FeF2, (001) film, about 10 Å thick, with Br for the outermost F / HSE12s / computed bandgap energy 4.06 eV
HgIn2PbI4 (C2/m) / DFT-r2SCAN / computed bandgap energy 1.63 eV
Cs3KLi2Sb2 (Pm) / DFT-HSE06 / ρ 3.436 g cm⁻³ / average nearest-neighbour interatomic distance 3.258 Å / unit cell dimension a 6.954 Å / cell parameter along the b axis 6.617 Å / unit cell dimension c 7.555 Å / lattice angle β of the conventional cell 104.8 degrees
MnAuO3 (P21/m) / LDA+U (remark: not the ground state) / magnetic moment per atom 0.80 μB per atom
SrCaAuAl (Amm2), (110) surface, 10.9 Å film / MS-PBEl (remark: doubtful: it includes the strain energy of another functional's geometry) / surface energy σ 0.59 J/m^2
YScAl2O6 (Pmn21) / SevenNet-0 (machine-learned potential) / transverse sound velocity vt of the polycrystalline aggregate 4.691 km/s / elastic Debye temperature θD 721.0 K
Au4CuGa (Cmmm) / DFT-PBEsol / bulk modulus B0 160 GPa
Hf4Fe(100) surface (I4/m), t_film = 7.7 Å / r²SCAN+rVV10 / near-Fermi-level density of states (DOS, window half-width ≈ 0.2 eV) 0.897 states/eV per atom / spin polarization near EF 13.39 % / maximum spin magnetic moment on a single atom 1.266 μ_B